Compound, Space group, Method, c33 [GPa], c44 [GPa], Isotropic Poisson ratio (VRH), Longitudinal wave speed c_L in a polycrystal [km/s], Polycrystalline transverse sound velocity [km/s], Θ_D (elastic) [K]
Sc2HfIr2, "P-3m1, No. 164", DFT-HSE06, 172.8, 72.10, 0.327, 4.453, 2.256, 278.8